Simulation summary

- Mo(CH$_{3}$)I$_{3}$* → MoI$_{3}$* + CH$_{3}$* on Mo(110): harmonic transition-state theory on rev-vdW-DF2 (remark: this method missed its lab check on barriers; a bond is so stretched that an adsorbate may be little more than its pieces; DFT didn't follow the whole path; the saddle is mainly another motion than the bond's breaking; further bonds break past the saddle) log₁₀(k_−1/s⁻¹), reverse step, per site with θ = 1 for each reacting adsorbate, T = 300 °C 3.0